{"compound": "AuCu₂Pd₆Sn₃", "space_group": "Pmmm, #47", "system": "biaxial ε_∥ = -2.25%, (010) plane", "method": "BEEF-vdW", "computed E_gap [eV]": 0.00}